Calculations on the gas-phase dissociation Sc(vinyl)Cl2⁺ (rearranged) → ScCl2⁺ + C2H3 with ωB97M-V//ωB97X-D3(BJ) (remark: not checked against measurements) yield a 0 K dissociation energy of 1.58 eV.
Calculations on the gas-phase dissociation Ti(NH2)2(NMe2)⁻ → Ti(NH2)2 + NMe2⁻ with ωB97M-V//ωB97X-D3(BJ) (remark: not checked against measurements; a ground state's spin is unsure; spin-contaminated; the ion is at best metastable) yield a 0 K dissociation energy of 3.00 eV.
With ωB97M-V//ωB97X-D3(BJ), we obtain for the gas-phase dissociation Ru(EtCp)(CO)⁺ → Ru(CO)⁺ + EtCp (remark: not checked against measurements) a 0 K dissociation energy of 4.77 eV.
With ωB97M-V//ωB97X-D3(BJ), we obtain for the breakup of the free negative ion MoOCl3⁻ into MoCl3 and O⁻ fragments (remark: not checked against measurements; unsure, as CCSD(T) disagrees) a 0 K dissociation energy of 7.58 eV.
With ωB97M-V//ωB97X-D3(BJ), we obtain for LaI2⁻ formation by gas-phase elimination of atomic I from LaI3⁻ (remark: not checked against measurements) a 0 K dissociation energy of 4.13 eV.
With ωB97M-V//ωB97X-D3(BJ), we obtain for the gas-phase dissociation HfFCl⁻ → HfF⁻ + Cl (remark: not checked against measurements) a 0 K dissociation energy of 6.14 eV.
Calculations on the gas-phase dissociation Mo(SiMe3)F5⁺ (rearranged) → Mo(SiMe3)F4 + F⁺ with ωB97M-V//ωB97X-D3(BJ) (remark: not checked against measurements) yield a 0 K dissociation energy of 14.83 eV.
Calculations on the gas-phase dissociation TiCl3(NMe2)⁺ → TiCl3⁺ + NMe2 with ωB97M-V//ωB97X-D3(BJ) (remark: not checked against measurements) yield a 0 K dissociation energy of 3.33 eV.
Calculations on the gas-phase dissociation InMe2(CH2tBu)⁻ → InMe(CH2tBu) + CH3⁻ with ωB97M-V//ωB97X-D3(BJ) (remark: not checked against measurements) yield a 0 K dissociation energy of 2.98 eV.
With ωB97M-V//ωB97X-D3(BJ), we obtain for the gas-phase dissociation GeMe(NH2)2⁺ → GeMe(NH2)⁺ + NH2 (remark: not checked against measurements) a 0 K dissociation energy of 4.14 eV.
With ωB97M-V//ωB97X-D3(BJ), we obtain for the reaction RuO3F2⁺(g, rearranged) → RuO3F⁺(g) + F(g) (remark: not checked against measurements; unsure, as CCSD(T) disagrees; the double hybrid and the other functionals disagree) a 0 K dissociation energy of 2.30 eV.
With ωB97M-V//ωB97X-D3(BJ), we obtain for the gas-phase dissociation Si(vinyl)F3⁻ → SiF3 + C2H3⁻ (remark: not checked against measurements; the ion is at best metastable; a dipole-bound anion wouldn't show in this basis) a 0 K dissociation energy of 3.88 eV.
With ωB97M-V//ωB97X-D3(BJ), we obtain for the gas-phase dissociation Ta(NMe2)3⁻ → Ta(NMe2)2⁻ + NMe2 (remark: not checked against measurements; the ion is at best metastable) a 0 K dissociation energy of 3.43 eV.
With ωB97M-V//ωB97X-D3(BJ), we obtain for the gas-phase dissociation Co(MeCp)H⁺ (rearranged) → Co(MeCp) + H⁺ (remark: not checked against measurements) a 0 K dissociation energy of 9.22 eV.
Calculations on the gas-phase dissociation AlCl2(OPh)⁺ → AlCl2 + OPh⁺ with ωB97M-V//ωB97X-D3(BJ) (remark: not checked against measurements) yield a 0 K dissociation energy of 4.44 eV.
Calculations on the gas-phase dissociation AlH(NHtBu)⁻ → AlH + NHtBu⁻ with ωB97M-V//ωB97X-D3(BJ) (remark: not checked against measurements) yield a 0 K dissociation energy of 3.01 eV.
Calculations on the dissociation of FeCl(CO)2⁺ into FeCl(CO)⁺ and CO in the gas phase with ωB97M-V//ωB97X-D3(BJ) (remark: not checked against measurements) yield a 0 K dissociation energy of 1.07 eV.
Calculations on the gas-phase dissociation GaMeBr⁻ → GaBr⁻ + CH3 with ωB97M-V//ωB97X-D3(BJ) (remark: not checked against measurements) yield a 0 K dissociation energy of 2.55 eV.
Calculations on the gas-phase dissociation GaClI⁻ → GaCl + I⁻ with ωB97M-V//ωB97X-D3(BJ) (remark: not checked against measurements) yield a 0 K dissociation energy of 1.00 eV.
With ωB97M-V//ωB97X-D3(BJ), we obtain for the gas-phase dissociation TeH(NMe2)⁺ → Te(NMe2)⁺ + H (remark: not checked against measurements; spin-contaminated) a 0 K dissociation energy of 2.50 eV.
With ωB97M-V//ωB97X-D3(BJ), we obtain for the gas-phase dissociation HfCp2Cl⁺ → HfCp2⁺ + Cl (remark: not checked against measurements) a 0 K dissociation energy of 4.86 eV.
Calculations on the gas-phase dissociation nHexNH2⁺ → CH3CH2CH2CH2CH2CH2NH⁺ (rearranged) + H (parent molecule: hexylamine) with ωB97M-V//ωB97X-D3(BJ) (remark: not checked against measurements) yield a 0 K dissociation energy of 0.76 eV.
With ωB97M-V//ωB97X-D3(BJ), we obtain for the gas-phase dissociation SbH2(vinyl)⁺ (rearranged) → SbH(vinyl)⁺ + H (remark: not checked against measurements) a 0 K dissociation energy of 3.02 eV.
Calculations on the gas-phase dissociation CF3CH2OCF2CHF2⁺ → CHF2CF2O + CF3CH2⁺ (rearranged) (parent molecule: 1,1,2,2-tetrafluoroethyl 2,2,2-trifluoroethyl ether) with ωB97M-V//ωB97X-D3(BJ) (remark: not checked against measurements) yield a 0 K dissociation energy of 1.72 eV.